DFT results

TiMoTe₄ (P6̄m2) (applied [11̄00]–[112̄0] shear of +2.25%) was studied in rev-vdW-DF2, where its average nearest-neighbour interatomic distance equals 2.751 angstrom, its shortest bond length from Mo to its first coordination sphere equals 2.739 angstrom and its distance from Mo to its farthest first-shell neighbor equals 2.755 angstrom.